First-principles data

[DFT (r2SCAN)] ScHf3Al8 (space group P3m1, No. 156), neutral N at an interstitial site, 36-atom supercell: largest host-atom relaxation distance = 0.226 angstrom
[DFT (r2SCAN)] BaPd6Ge4 (space group P-6m2, No. 187), neutral Ge self-interstitial, 33-atom supercell: largest host-atom relaxation distance = 1.176 angstrom
[r²SCAN+D3(BJ)] NbVI6 (space group P-31m, No. 162), neutral Cu at an interstitial site, 24-atom supercell: largest host-atom relaxation distance = 0.067 angstrom
[DFT (r2SCAN)] Pt3Cu8 (space group C2/m, No. 12), neutral C at an interstitial site, 33-atom supercell: largest host-atom relaxation distance = 0.135 angstrom